Simulation summary

When Te substituting for I in Ba2AgO6I (R-3) (1 in 4) is calculated with DFT-HSE06 (remark: doubtful), the total spin magnetic moment of the cell is 0.250 Bohr magnetons and the maximum local spin moment is 0.048 Bohr magnetons.

When Ti substituting for Zr in ZrTaO4 (P-1) (1 in 6) is calculated with HSE03 (remark: doubtful), the total spin magnetic moment of the cell is 0.758 Bohr magnetons.

When a neutral Zn vacancy in ZnN2O6 (Pa-3) (36-atom cell) is calculated with PBEsol+D3(BJ), the total spin magnetic moment of the cell is 1.999 Bohr magnetons and the maximum local spin moment is 0.071 Bohr magnetons.

When neutral Co on the Se site in cobalt phosphoselenide (CoPSe) (P213) (48-atom simulation cell) is calculated with AK13, the total spin magnetic moment of the cell is 0.999 Bohr magnetons and the maximum local spin moment is 1.769 Bohr magnetons.

When substitutional N on the O site (2-fold site) in BaO8Cl2 (Fddd) (1 of 32 replaced) is calculated with DFT-PBEsol, the total spin magnetic moment of the cell is 1 Bohr magnetons and the maximum local spin moment is 0.424 Bohr magnetons.

We ran AM05 on a neutral Zn vacancy (site 2 of 6) in MgZn6Se5Te2 (R3m) (42-atom cell) (remark: doubtful) and found that its total spin magnetic moment of the cell is 0.004 Bohr magnetons.

We ran DFT-PBEsol on a neutral Cd vacancy in K6CdTe4 (P63mc) (44-atom cell) and found that its total spin magnetic moment of the cell is 2 Bohr magnetons and its maximum local spin moment is 0.211 Bohr magnetons.

We ran HISS on Br substituting for O (1-fold site) in CuSeO4 (Pnma) (1 in 32) and found that its total spin magnetic moment of the cell is 7 Bohr magnetons and its maximum local spin moment is 0.815 Bohr magnetons.

When substitutional Cr on the Ni site in trirutile-type nickel tantalate (Cr doping level: 25%) is calculated with r²SCAN+rVV10 (remark: doubtful: the moment doesn't fit the electron count, so bands are partly filled on this k-mesh), the total spin magnetic moment of the cell is 8.667 Bohr magnetons and the maximum local spin moment is 2.749 Bohr magnetons.

We ran TASK on Sb substituting for Si in SrCaSiO4 (P21/m) (1 in 4) and found that its total spin magnetic moment of the cell is 1 Bohr magnetons and its maximum local spin moment is 0.225 Bohr magnetons.

When substitutional N on the O site (2-fold site) in LN (LiNbO3) (Pm) (1 of 18 replaced) is calculated with AM05, the total spin magnetic moment of the cell is 1 Bohr magnetons and the maximum local spin moment is 0.727 Bohr magnetons.

We ran PBEsol+SOC on substitutional Mn on the Cu site in CuAsSe2 (Pnma) (Mn doping level: 12.5%) (remark: doubtful: the moment doesn't fit the electron count, so bands are partly filled on this k-mesh) and found that its total spin magnetic moment of the cell is 4.901 Bohr magnetons, its maximum local spin moment is 4.065 Bohr magnetons and its maximum absolute local orbital moment is 0.018 Bohr magnetons.

When a neutral Zn vacancy (site 1 of 2) in Zn2HgMg2Se5 (Cm) (30-atom simulation cell) is calculated with r²SCAN+D4 (remark: doubtful: the moment doesn't fit the electron count, so bands are partly filled on this k-mesh), the total spin magnetic moment of the cell is 1.556 Bohr magnetons and the maximum local spin moment is 0.238 Bohr magnetons.

We ran MS-PBEl on substitutional Ge on the Bi site in BiMg2PO6 (Cmcm) (1 of 4 replaced) and found that its total spin magnetic moment of the cell is 1 Bohr magnetons and its maximum local spin moment is 0.363 Bohr magnetons.

When substitutional Mn on the Ti site in PdTiSi (Pnma) (Mn doping level: 25%) is calculated with r²SCAN+rVV10 (remark: doubtful: the moment doesn't fit the electron count, so bands are partly filled on this k-mesh), the total spin magnetic moment of the cell is 3.51 Bohr magnetons and the maximum local spin moment is 3.910 Bohr magnetons.

When a neutral Sn interstitial in Pb3SnS4 (R-3m) (32-atom cell) is calculated with DFT-r2SCAN (remark: doubtful), the total spin magnetic moment of the cell is 0.222 Bohr magnetons and the maximum local spin moment is 0.023 Bohr magnetons.

We ran DFT-PBEsol on a neutral Ga vacancy in CsGaS3 (P21/c) (40-atom cell) and found that its total spin magnetic moment of the cell is 1 Bohr magnetons and its maximum local spin moment is 0.277 Bohr magnetons.

We ran r²SCAN+rVV10 on substitutional Co on the Cu site in GaCrCu2O4 (C2/m) (1 of 8 replaced) and found that its total spin magnetic moment of the cell is 2 Bohr magnetons and its maximum local spin moment is 2.553 Bohr magnetons.

We ran r²SCAN+rVV10 on substitutional Bi on the Te site (next to 3 Sc) in Sc2GeSb2Te7 (P-3m1) (1 of 21 replaced) (remark: doubtful: the moment doesn't fit the electron count, so bands are partly filled on this k-mesh) and found that its total spin magnetic moment of the cell is 0.777 Bohr magnetons and its maximum local spin moment is 0.150 Bohr magnetons.

We ran mBJ on substitutional Bi on the Cu site in 3R-copper indium oxide (1 of 7 replaced) and found that its total spin magnetic moment of the cell is 2 Bohr magnetons and its maximum local spin moment is 0.489 Bohr magnetons.

We ran TM on Ga substituting for Mg (site 3 of 3) in Mg4STe3 (Pmn21) (1 in 16) and found that its total spin magnetic moment of the cell is 0.992 Bohr magnetons and its maximum local spin moment is 0.242 Bohr magnetons.

When a neutral In vacancy in AgInGeSe4 (I-4) (35-atom cell) is calculated with mTASK, the total spin magnetic moment of the cell is 1 Bohr magnetons and the maximum local spin moment is 0.306 Bohr magnetons.

We ran DFT-HSE06 on substitutional Fe on the Ge site in ilmenite-type zinc metagermanate (R-3) (1 of 8 replaced) and found that its total spin magnetic moment of the cell is 4 Bohr magnetons and its maximum local spin moment is 3.695 Bohr magnetons.

When substitutional Ca on the Gd site (site 2 of 3) in B-type gadolinium(III) oxide (1 of 12 replaced) is calculated with DFT-PBEsol, the total spin magnetic moment of the cell is 76 Bohr magnetons and the maximum local spin moment is 6.772 Bohr magnetons.